DFT results

Crystal; Case; Theory; Remark; log10 of the forward rate coefficient in s⁻¹ per surface site at 200 °C, for unit coverages of the reactants; log10 of the forward rate coefficient in s⁻¹ per surface site at 300 °C, for unit coverages of the reactants; log10 of the forward rate coefficient in s⁻¹ per surface site at 400 °C, for unit coverages of the reactants; log10(k_rev/s⁻¹) at 300 °C, per site at unit coverages
reaction Ru(chd)* + O* → Ru* + cyclo[CH(O)CH2CH2CHCHCH]* on Ru(10-15); chd: 1,3-cyclohexadiene; harmonic transition-state theory on RPBE//rev-vdW-DF2; "the barrier may be too low, as DFT didn't follow the whole path; the barrier may be far too high, as the path may not begin at the reactant's lowest pose; only an estimate, as no saddle converged"; -4.6; -1.5; 0.6; 13.1